Computed values

At the DFT (PBEsol) level, monoclinic KH2OBr2Cl (Pc) shows a volume of 22.1 Å³ per atom.
According to DFT (PBE), the (110) surface plane of zinc blende Sn0.5Ge0.5 (H-terminated 4.4 Å slab) has a computed smallest direct gap of 1.662 eV.
At the MACE-MPA-0 (machine-learned potential) level, W2MoGeSi5 (Cm) shows a formation energy of -0.34 eV per atom.
According to DFT (PBEsol), the (010) surface plane of orthorhombic InNi2Sb (Pmn21) (6.1 Å thick layer) has a mean distance to the nearest neighbour of 2.465 Å, a distance between the film's outermost nuclei of 5.306 Å and a shortest distance between two atoms of 2.421 Å.